Calculated properties

Within SevenNet-l3i5 (machine-learned potential), Ru2ScKO6 in P4/mmm, No. 123 is found to have a mean atomic volume of 11.9 A^3/atom.